## 2H-MoS₂:Cl (P63/mmc, [Cl] = 3.7×10²⁰ cm⁻³, 1% of S sites), bulk layered material, dopants in the neutral charge state, periodically repeated, pristine-host r2SCAN+rVV10 cell, Cs (m) point symmetry at the dopant site, without SOC
LAK on r2SCAN+rVV10 geometries results
remark: not checked against measurements; another form is close in energy, and other methods may prefer it; one dopant per cell can't show mixed charge states
number of free charge carriers in the host bands per impurity atom: 0.00

## InP (F-43m) with As on 1.56% of the P sites (3.1×10²⁰ cm⁻³), periodic array of neutral dopants, at the undoped r2SCAN+rVV10 lattice, no spin-orbit coupling
r2SCAN results
remark: not checked against measurements
number of free charge carriers in the host bands per impurity atom: 0.00

## AlN (hexagonal, P63mc) with 6.25% C occupancy on the Al site (3.0×10²¹ cm⁻³), neutral dopants repeated periodically, r2SCAN lattice constants of the undoped host, site symmetry m (C_s), SOC neglected
LAK on r2SCAN geometries results
remark: not checked against measurements; one dopant per cell can't show mixed charge states
number of free charge carriers in the host bands per impurity atom: 0.00

## F-43m AlP host with carbon incorporated at 1.56% of the aluminum lattice positions (3.8×10²⁰ cm⁻³), regularly spaced neutral dopants, constrained to the pristine r2SCAN cell, no SO coupling
LAK on r2SCAN geometries results
remark: not checked against measurements; one dopant per cell can't show mixed charge states
number of free charge carriers in the host bands per impurity atom: 0.00

## F-43m InP host with aluminum incorporated at 3.12% of the indium lattice positions (6.1×10²⁰ cm⁻³), neutral dopants in a periodic supercell, lattice constants fixed at the undoped r2SCAN+rVV10 values, without SOC
r2SCAN results
remark: not checked against measurements
number of free charge carriers in the host bands per impurity atom: 0.00

## ZnTe (F-43m) with In on 1.56% of the Zn sites (2.8×10²⁰ cm⁻³), periodic array of neutral dopants, at the undoped r2SCAN+rVV10 lattice, no spin-orbit coupling
LAK on r2SCAN geometries results
remark: not checked against measurements; one dopant per cell can't show mixed charge states
number of free charge carriers in the host bands per impurity atom: 0.00

## GaN (P63mc) with As on 6.25% of the N sites (2.7×10²¹ cm⁻³), periodic array of neutral dopants, at the undoped r2SCAN lattice, no spin-orbit coupling
LAK on r2SCAN geometries results
remark: not checked against measurements
number of free charge carriers in the host bands per impurity atom: 0.00

## Si_Ti-doped cubic SrTiO₃ (Pm-3m) at 6.25% Ti-site occupancy (1.0×10^21 cm^-3), regularly spaced neutral dopants, constrained to the pristine r2SCAN cell, no SO coupling
LAK on r2SCAN geometries results
remark: not checked against measurements
number of free charge carriers in the host bands per impurity atom: 0.00